Computed values

| formula | symmetry | functional | result |
|---|---|---|---|
| Ga3Pt2 | P-3m1 | DFT (r2SCAN) | d_NN(Pt–Ga) 2.51 Å |
| Pt6CrW | P4/mmm | DFT (r2SCAN) | shortest Pt–Pt distance 2.74 Å; d_NN(W–Pt) 2.74 Å; d_NN(Cr–Pt) 2.78 Å |
| Cs3Ca2CuCl9 | C2/m | r2SCAN+rVV10 | d_NN(Cu–Cl) 2.28 Å; d_NN(Ca–Cl) 2.65 Å; d_NN(Cs–Cl) 3.60 Å |
| Al3Au2La | C2/m | DFT (r2SCAN) | d_NN(Au–Al) 2.53 Å; d_NN(La–Au) 3.23 Å; d_NN(La–Al) 3.30 Å |
| Bi3AuSr | Pmn21 | r2SCAN+rVV10 | d_NN(Au–Bi) 2.84 Å; d_NN(Sr–Au) 3.41 Å |
| C10H12N4O5S2Zn | C2/c | r2SCAN+rVV10 | d_NN(C–S) 1.73 Å; d_NN(Zn–O) 1.98 Å |
| Al3CrV12 | Pmmm | DFT (r2SCAN) | shortest V–V distance 2.31 Å; d_NN(V–Cr) 2.60 Å; d_NN(V–Al) 2.66 Å |
| C15H17NO5S2 | P21 | r2SCAN+rVV10 | d_NN(H–O) 0.98 Å; d_NN(H–N) 1.02 Å; d_NN(C–H) 1.08 Å; d_NN(C–O) 1.22 Å; shortest C–C distance 1.36 Å; d_NN(O–S) 1.50 Å |